Simulation summary

crystal; space group; case; theory; remark; result; experiment
HfPtS2Te2; Pm; -; PBE+D3(BJ); -; average spacing between neighboring layers 6.014 Å; -
wurtzite mercury(II) telluride (10-10) surface; -; 12.0 Å film; GGA-PBE; -; conduction band minimum below the vacuum level 4.41 eV; HgTe (F-43m): electron affinity = 5.5 eV
LiTaO3; C2/m; -; GGA-PBE; doubtful; m_h* (harmonic average over directions) 1.468 m0; -
MoSeTe; R3m; two-dimensional (2D) nanosheet, 2 layers; DFT-LDA; doubtful; conduction band minimum below the vacuum level 3.72 eV; -